Calculated properties

GGA-PBEsol predicts that rubidium cerium sulfide (RbCeS2) (No. 166) (-1.2% uniaxial strain along [1-100]) (remark: without LO-TO splitting) has a highest optical phonon frequency at Γ of 245 cm⁻¹.